compound & space group & case & functional & remark & result \\
\hline
CuPt-ordered GaAlAs2 (11-20) surface & - & 8.0 Å thick film & PBEsol & - & EA 4.21 eV \\
SrGa4 & I4/mmm & Cd substituting for Ga (4-fold site), 5% Cd & PBEsol & - & a 4.402 Å; unit-cell edge length c 10.71 Å; average distance from the dopant site to its 4 nearest neighbors 2.697 Å; relative change in mean atomic volume 0.916 % \\
MoWS4 & - & neutral S vacancy (next to 1 Mo and 2 W) in a sheet, 36-atom cell, from the pure elements & SevenNet-0 (machine-learned potential) & - & ΔEf 2.70 eV \\
InGaSe2 & P63mc & - & PBE+D3(BJ) & without LO-TO splitting & maximum zone-center phonon frequency (no LO-TO splitting) 270 cm-1 \\
PdNiGeSi & - & (010) film, about 12 Å thick (on the ordered crystal's own axes), with Pt for the outermost Ge & WC & - & near-Fermi-level density of states (DOS, window half-width ≈ 0.2 eV) 0.501 states/eV per atom \\
Pb5S3SeTe (11-20) surface & R3m, #160 & 8.6 Å thick film & HSEsol & - & calculated band-gap energy 1.67 eV \\
CoFe2 (010) surface & Fmmm, #69 & 7.9 Å thick film & PBEsol & - & net magnetic moment μ 2.32 μB per atom \\
Ni3Fe2 (100) surface & C2/m, #12 & 3.5 Å thick film & LDA & - & mean nearest-neighbour (NN) spacing 2.365 Å; film thickness t from the outermost nuclear positions 2.223 Å; shortest interatomic distance 2.349 Å \\
Cr3Ag2SeS5Te & P3, #143 & - & MACE-MPA-0 (machine-learned potential) & doubtful: the cell and its end members may not have kept one structure & energy of mixing ΔE_mix (reference states: Ag2Cr3S6Te and Ag2Cr3Se6Te, both in space group P-62m) -1.129 meV per atom \\
PdCo4 (010) surface & Immm, #71 & 3.5 Å thick film & EAM (force field) & - & surface energy σ 2.04 J m-2 \\
NbTaAsP (100) surface & Imm2, #44 & 8.4 Å thick film & PBE & - & electron work function 4.70 eV \\
Ti3Hf3N4O6 & Amm2, #38 & - & r2SCAN & - & a 10.23 Å; b-axis lattice constant 3.922 Å; unit-cell edge length c 10.14 Å \\